DFT results

formula, symmetry, system, theory, remark, result
cubic antiperovskite Na₃OBr, -, "tellurium atom occupying a bromine lattice site, substitution level 1/8", DFT-PBE, -, cell length a 4.630 Å; avg. dopant–NN distance (12 neighbors) 3.244 Å; atomic volume change ΔΩ/Ω_0 1.318 %
ZrHf₃O₈, No. 121, -, DFT-PBEsol, doubtful, electron effective mass 0.85 m0